DFT results

a free-standing (001) film of 6 cation layers cut from polar orthorhombic (Pca21) ZrO2 (polar axis c, with 2 × (O replaced by NH) on each face per 27 Å² cell, faces named by its polarization as cut) was studied in HSE06 on r2SCAN+rVV10 geometries (remark: not checked against measurements; the film left that phase as it relaxed, and what it became depends on the search; sensitive to the arrangement of H; the k-mesh can miss a band edge), where its ionization energy at the positive polar face equals 6.06 eV, its VBM depth below the vacuum level of the negative polar face equals 6.05 eV, its depth of the conduction band minimum below the vacuum level of the positive polar face equals 1.78 eV, its χ (P⁻ surface) equals 1.77 eV and its calculated E_g (counting any surface states) equals 4.28 eV.
Within r2SCAN+rVV10, a free-standing (110) film of 8 cation layers cut from polar orthorhombic (Pca21) Hf0.5Zr0.5O2 (polar axis c, Hf and Zr in alternate planes, with 1 HCl taken up on each face per 37 Å² cell) (remark: not checked against measurements; sensitive to the arrangement of H; the k-mesh can miss a band edge) is found to have an IP (average of both sides) of 7.97 eV, an electron affinity χ (two-surface average) of 3.51 eV and a calculated E_g (counting any surface states) of 4.46 eV.
Within one-shot HSE06 on r2SCAN+rVV10 orbitals and geometries, a free-standing (100) film of 6 cation layers cut from polar orthorhombic (Pca21) HfO2 (polar axis c, with 2 H2O taken up on each face per 25 Å² cell) (remark: this method missed its lab check; sensitive to the arrangement of H; the k-mesh can miss a band edge) is found to have an IE from the bulk valence band edge (two-face mean) of 6.99 eV.
Within r2SCAN+rVV10, a free-standing wurtzite (P6_3mc) AlN(0001) slab with 6 cation layers (2×2 supercell, 3 NH2⁻ adsorbed on the positive surface and as many H⁺ on the negative surface per 33 Å² cell) (remark: the same calculation in HSE06 missed its lab check; sensitive to the arrangement of H; the k-mesh can miss a band edge) is found to have a bulk-based ionization potential (IP) of the positive polar face of 5.82 eV and an ionisation potential from the bulk valence band maximum at the negatively polarised face of 4.26 eV.
a freestanding (001)-oriented rutile SnO2 (P42/mnm) film 7 cation layers thick (bare surfaces) was studied in HSE06 on r2SCAN+rVV10 geometries (remark: this method missed its lab check; the k-mesh can miss a band edge), where its IE from the bulk valence band edge (two-face mean) equals 7.44 eV.
Within one-shot HSE06 on r2SCAN+rVV10 orbitals and geometries, an unsupported (100) nanosheet of 4 cation layers taken from the θ polymorph of Al2O3 (C2/m) (Miller indices referred to a 11.8 × 2.9 × 5.6 Å cell, clean surface) (remark: not checked against measurements; the k-mesh can miss a band edge) is found to have an IP (average of both sides) of 8.08 eV, an electron affinity χ (two-surface average) of 1.87 eV and a calculated E_g (counting any surface states) of 6.21 eV.
an isolated slab of 5 cation layers cleaved from bulk Fm-3m fluorite CeO2 parallel to (100) (bare surfaces) was studied in one-shot HSE06 on r2SCAN+rVV10 orbitals and geometries (remark: not checked against measurements; the k-mesh can miss a band edge), where its IP (average of both sides) equals 7.76 eV.
a freestanding Ga2O3 membrane with (010) faces and 7 cation layers, taken from the β polymorph (C2/m) (Miller indices referred to a 12.2 × 3.0 × 5.8 Å cell, clean surface) was studied in r2SCAN+rVV10 (remark: not checked against measurements; it may have no barrier to the lower form; only metastable; the k-mesh can miss a band edge), where its IE (higher-E_vac face) equals 6.57 eV, its IE (lower-E_vac face) equals 6.38 eV, its E_vac − E_CBM at the surface with the higher vacuum level equals 4.83 eV, its electron affinity χ at the face with the lower vacuum level equals 4.63 eV and its calculated E_g (counting any surface states) equals 1.74 eV.